Simulation summary

| Formula | Symmetry | Case | Theory | Result |
|---|---|---|---|---|
| tetragonal PbO$_{2}$(110) surface | No. 87 | 15.9 Å slab | TASK | conduction band minimum below the vacuum level 6.88 eV |
| monoclinic TaMoC$_{2}$ | No. 3 | - | PET-OMAD-S (machine-learned potential) | G$_{Hill}$ 168.1 GPa; E$_{VRH}$ 424.4 GPa; ν (Hill average) 0.262; longitudinal sound velocity v$_{l}$ (polycrystalline) 6.689 km/s; speed of sound (shear waves, polycrystal) 3.797 km/s; Debye temperature from elastic constants 570.1 K |